At the r²SCAN level, La6Ru2Zn (C2/m) shows a real relative permittivity (n² − k²) at 633 nm of -1.6 and an imaginary part of the relative permittivity at 633 nm of 24.
According to r²SCAN, tetragonal PtYCa$_{2}$ (P4mm, tetragonal) has an interband ε$_{2}$ at 3 eV of 3.3 and an interband ε$_{2}$ at 5 eV of 5.0.
According to r2SCAN+rVV10 shifted to the HSE06 gap, orthorhombic Cs$_{4}$H$_{2}$BrF (Imma, orthorhombic) has a photon energy at which the direct absorption coefficient reaches 1 μm⁻¹ of 4.19 eV, a calculated energy difference ΔE (absorption onset minus band gap) of 0.11 eV, a photon energy at which the direct absorption coefficient reaches 10 μm⁻¹ of 4.47 eV, a 589 nm absorption coefficient due to k-conserving transitions of 0.00 per μm and a η$_{max}$ of an ideal 0.5 μm thick solar cell (direct transitions only) of 0.0 %.
According to r²SCAN, orthorhombic Cu$_{5}$NiSc$_{6}$ (Cmmm, orthorhombic) has an average Bader volume per Sc atom of 11.5 Å³, an average Bader volume per Ni atom of 22.4 Å³ and an average Bader volume per Cu atom of 21.9 Å³.
At the r2SCAN+rVV10 level, C12H11N2O8V (P21/m) shows an enthalpy of formation of -0.63 eV/atom.
According to r2SCAN+rVV10, orthorhombic CeCs$_{2}$S$_{3}$ (Cmcm, orthorhombic) has a bulk modulus B$_{0}$ of 22 GPa.
According to r2SCAN+rVV10, triclinic C$_{18}$H$_{22}$MgO$_{14}$ (P-1, triclinic) has an effective mass m$_{n}$* for electrons 16° away from the a axis of 1.7 mₑ and a conduction-band effective mass 17° off the ac-plane normal of 2.1 mₑ.
According to r2SCAN+rVV10, BaYCuTeS2 (Cmcm) has a m*$_{h}$,a of 0.24 mₑ, a m$_{h}$* along c of 0.97 mₑ and a m*$_{h}$,b of 7.5 mₑ.